Simulation summary

Al1 Ga1 In2 P4 (space group R3m, #160) by GW (G₀W₀@r²SCAN) -> calculated smallest direct gap 1.946 eV